Simulation summary

| Compound | Symmetry | Method | Remark | Mixing energy relative to Zr2N2Te and Zr2N2S in the P-3m1 structure [meV per atom] |
|---|---|---|---|---|
| Zr6N6TeS2 | P-31m, trigonal | mBEEF | doubtful: it includes the strain energy of another functional's geometry | 41.88 |